DFT-HSE06 gives La1 Li1 O6 Ti2 in R32, rhombohedral a calculated electronic band gap of 3.8 eV.

DFT-HSE06 gives Ga7Sb5Te3 in R3m a calculated lowest direct bandgap of 0.90 eV.

r2SCAN+rVV10 gives Ge2 La1 Li6 in P-3m1, trigonal a cell volume per atom of 20 Å³ per atom.

r2SCAN+U predicts that Cr1 I1 Ni1 O6 in P42nm, tetragonal has a highest magnetic moment on any atom of 2.41 μB, a magnetization of 0.00 T and a min(E_non-FM) − E_FM of -5.4 meV per magnetic atom.

DFT-r2SCAN predicts that Ca1 F6 Sr2 in P-3m1, trigonal has a calculated electronic band gap of 7.5 eV.

r2SCAN+rVV10 gives NaGdBr3Cl in P-1 a cell volume per atom of 28 Å³ per atom.

r2SCAN+rVV10 predicts that alphaII-VO(PO4) has a formation energy of -2.5 eV per atom. In the lab, VO(PO4) (phase not stated) shows a formation enthalpy of -1658.5 kJ/mol (298 K).

r2SCAN+rVV10 predicts that Ca1 La2 S4 in I-42d, tetragonal has a formation energy of -2.5 eV per atom.

r2SCAN+rVV10 gives Li2RuTe2 in P-3m1 a formation energy of -0.5 eV per atom.

DFT-r2SCAN gives Ce1 N3 Th1 in C2/m, monoclinic a cell volume per atom of 15 Å³ per atom.

DFT-r2SCAN gives HfCoCuAl in P3m1 a highest magnetic moment on any atom of 1.30 μB, a magnetization of 0.21 T, a magnitude of the spin polarization at the Fermi level of 37 % and a min(E_non-FM) − E_FM of 7 meV per magnetic atom.

r2SCAN+U gives Al1 Li1 Ni2 O4 in I4/mmm, tetragonal a calculated lowest direct bandgap of 3.98 eV.